LaYV2O6 (P-3m1), ferromagnetic (0001) planes stacked antiferromagnetically
functional: DFT-PBE
remark: doubtful: it includes the strain energy of another functional's geometry
energy relative to the ferromagnetic start: -1.94 meV per V atom

VNbO4 (P-421m), nonmagnetic calculation
functional: PBE+U
remark: doubtful: it includes the strain energy of another functional's geometry
energy relative to the ferromagnetic start: 1478 meV per V atom